Simulation summary

GGA-PBEsol run on N₂OTaY (010) surface (Pmc2₁, orthorhombic), 10.9 Å thick film finished: surface energy = 1.15 J/m²